Calculated properties

C1 Nb2 [P4₂/mnm, #136] by r2SCAN -> atomic volume 14.3 Å³ per atom
ZrTi2AlIn2 [I4/mmm] by r2SCAN -> near-Fermi-level density of states (DOS, window half-width ≈ 0.4 eV) 0.728 states/eV per atom
Co4 Ir5 Rh1 [Amm2, #38] by HSE06 (remark: doubtful: the cell isn't fully relaxed) -> ΔHf -0.05 eV per atom
C1 Cd1 N2 [I4̄m2, #119] by HSE06 -> calculated electronic band gap 3.23 eV
C1 Cr2 Ga2 Y1 [P4/mmm, #123] by rSCAN -> calculated electronic band gap 0.00 eV
Al2In2N2PAs [Pmm2], +2% biaxial strain in the (100) plane, other dimensions held by MACE-MPA-0 (machine-learned potential) (remark: doubtful: it relaxed to a cell whose proportions differ from the given one's by over 8%; without LO-TO splitting) -> highest phonon wavenumber at q = 0 (without LO–TO splitting) 581 1/cm
Lu1 O1 P1 Zn1 [R3̄m, #166] by SCAN+rVV10 (remark: doubtful: it includes the strain energy of another functional's geometry) -> ΔHf -2.04 eV per atom
Cu2 K1 Nb1 S4 [Ama2, #40] by r2SCAN -> ΔHf -1.02 eV per atom
Al1 As3 Ga2 [I4̄m2, #119] by DD-RSH-CAM -> calculated electronic band gap 1.70 eV
Ir3 Mg2 Zn3 [Amm2, #38] by LDA -> near-Fermi-level density of states (DOS, window half-width ≈ 0.2 eV) 0.515 states/eV per atom
Cd1 Mg1 Sc8 Zr2 [I4/mmm, #139], (110) in-plane biaxial strain of +1.6% by r2SCAN -> near-Fermi-level density of states (DOS, window half-width ≈ 0.4 eV) 1.353 states/eV per atom, strain energy per atom 4.967 meV atom⁻¹, average of the two in-plane principal stresses (tension taken as positive) 2.007 GPa
Nb1 S1 [P6̄m2, #187], (101̄0) in-plane biaxial strain of +2% by rev-vdW-DF2 (remark: without LO-TO splitting) -> highest phonon wavenumber at q = 0 (without LO–TO splitting) 340 1/cm
BaCu2S2 [I41/amd], -3% biaxial strain in the (001) plane, other dimensions held by PBEsol -> calculated min. direct gap 1.270 eV; vs experiment: unstrained BaCu2S2 (α, Pnma): band gap = 2.3 eV
CuCo5 [P-62m] by optB88-vdW -> near-Fermi-level density of states (DOS, window half-width ≈ 0.2 eV) 0.755 states/eV per atom, spin polarisation in the vicinity of the Fermi level -60.94 %, maximum site-projected spin moment 1.569 μB
TiNiGe [Pnma], +2% uniaxial strain along [010], other dimensions held by r2SCAN -> strain energy per atom 4.395 meV atom⁻¹, uniaxial normal stress (compression negative) 5.066 GPa
ordered VS₁.₅Se₀.₅ [Pm, #6] by r²SCAN+rVV10 -> near-Fermi-level density of states (DOS, window half-width ≈ 0.2 eV) 0.178 states/eV per atom, spin polarisation in the vicinity of the Fermi level -68.16 %, maximum site-projected spin moment 1.006 μB